When Al randomly substituted for Ru in Ru in P63/mmc (6.2 per 100 lattice sites) is calculated with GGA-PBEsol, the typical distance from Al to the nearest Al is 3.57 Å, the typical distance from Al to the nearest Ru is 2.63 Å and the typical distance from Ru to the nearest Ru is 2.60 Å. When Al randomly substituted for Ta in TaN in Fm-3m (5.8 per 100 lattice sites, or 12% of the Ta sites) is calculated with GGA-PBEsol (remark: the perfect host distorts too), the typical distance from Al to the nearest Al is 2.98 Å, the typical distance from Al to the nearest Ta is 3.05 Å, the typical distance from Al to the nearest N is 1.99 Å, the typical distance from Ta to the nearest Ta is 2.84 Å, the typical distance from Ta to the nearest N is 2.16 Å and the typical distance from N to the nearest N is 2.82 Å. When Al randomly substituted for Ti in Ti in P63/mmc (3.1 per 100 lattice sites) is calculated with GGA-PBEsol, the typical distance from Al to the nearest Al is 3.98 Å, the typical distance from Al to the nearest Ti is 2.81 Å and the typical distance from Ti to the nearest Ti is 2.82 Å. We ran GGA-PBEsol on a-Rh80Al20 (melt-quenched) (remark: one sample is partly crystalline; a learned potential made the glass) and found that its typical distance from Al to the nearest Al is 3.08 Å, its typical distance from Al to the nearest Rh is 2.45 Å and its typical distance from Rh to the nearest Rh is 2.56 Å. When randomly placed Al vacancies in Cu3Al in Pmmn (6.2 per 100 lattice sites, or 25% of the Al sites) is calculated with GGA-PBEsol, the typical distance from Al to the nearest Al is 3.58 Å, the typical distance from Al to the nearest Cu is 2.53 Å and the typical distance from Cu to the nearest Cu is 2.49 Å. When randomly placed Al atoms on Zr sites in ZrN in Fm-3m (12.0 per 100 lattice sites, or 24% of the Zr sites) is calculated with GGA-PBEsol, the typical distance from Al to the nearest Al is 3.04 Å, the typical distance from Al to the nearest Zr is 3.10 Å, the typical distance from Al to the nearest N is 2.06 Å, the typical distance from Zr to the nearest Zr is 3.13 Å, the typical distance from Zr to the nearest N is 2.22 Å and the typical distance from N to the nearest N is 2.94 Å. When Al randomly substituted for Mo in Mo3Al in Pm-3n (3.1 per 100 lattice sites, or 4% of the Mo sites) is calculated with GGA-PBEsol, the typical distance from Al to the nearest Al is 4.23 Å, the typical distance from Al to the nearest Mo is 2.73 Å and the typical distance from Mo to the nearest Mo is 2.45 Å. We ran GGA-PBEsol on antisite disorder in YAl in Cmcm (long-range order parameter 0.00, where 1 is ordered and 0 random) (remark: even the perfect host changes shape in PBEsol, so it may not keep this structure; the lattice partly rebuilt itself on relaxing; a cell changed shape, which a film might not allow) and found that its typical distance from Al to the nearest Al is 2.66 Å, its typical distance from Al to the nearest Y is 2.99 Å and its typical distance from Y to the nearest Y is 3.34 Å. We ran GGA-PBEsol on randomly placed Al atoms on Ta sites in Ta2N in P-3m1 (6.1 per 100 lattice sites, or 9% of the Ta sites) and found that its typical distance from Al to the nearest Al is 3.37 Å, its typical distance from Al to the nearest N is 2.14 Å, its typical distance from Al to the nearest Ta is 2.83 Å, its typical distance from N to the nearest N is 3.01 Å, its typical distance from N to the nearest Ta is 2.14 Å and its typical distance from Ta to the nearest Ta is 2.93 Å. When site-exchange disorder in RhAl in Pm-3m (long-range order parameter 0.91, where 1 is ordered and 0 random) is calculated with GGA-PBEsol, the typical distance from Al to the nearest Al is 2.92 Å, the typical distance from Al to the nearest Rh is 2.53 Å and the typical distance from Rh to the nearest Rh is 2.94 Å. When site-exchange disorder in TiAl in P4/mmm (long-range order parameter 0.00, where 1 is ordered and 0 random) is calculated with GGA-PBEsol, the typical distance from Al to the nearest Al is 2.79 Å, the typical distance from Al to the nearest Ti is 2.76 Å and the typical distance from Ti to the nearest Ti is 2.78 Å. We ran GGA-PBEsol on Al randomly substituted for Rh in Rh in Fm-3m (12.0 per 100 lattice sites) and found that its typical distance from Al to the nearest Al is 2.82 Å, its typical distance from Al to the nearest Rh is 2.61 Å and its typical distance from Rh to the nearest Rh is 2.64 Å. We ran GGA-PBEsol on randomly placed Al atoms on Cu sites in Cu in Fm-3m (12.0 per 100 lattice sites) and found that its typical distance from Al to the nearest Al is 2.73 Å, its typical distance from Al to the nearest Cu is 2.50 Å and its typical distance from Cu to the nearest Cu is 2.51 Å. When Al randomly substituted for Ir in Ir in Fm-3m (5.8 per 100 lattice sites) is calculated with GGA-PBEsol, the typical distance from Al to the nearest Al is 3.46 Å, the typical distance from Al to the nearest Ir is 2.68 Å and the typical distance from Ir to the nearest Ir is 2.69 Å. When a-Ni5Al3 (melt-quenched) is calculated with GGA-PBEsol (remark: a learned potential made the glass), the typical distance from Al to the nearest Al is 2.67 Å, the typical distance from Al to the nearest Ni is 2.34 Å and the typical distance from Ni to the nearest Ni is 2.39 Å. When site-exchange disorder in NiAl in Pm-3m (long-range order parameter 0.51, where 1 is ordered and 0 random) is calculated with GGA-PBEsol (remark: a cell changed shape, which a film might not allow), the typical distance from Al to the nearest Al is 2.61 Å, the typical distance from Al to the nearest Ni is 2.39 Å and the typical distance from Ni to the nearest Ni is 2.52 Å.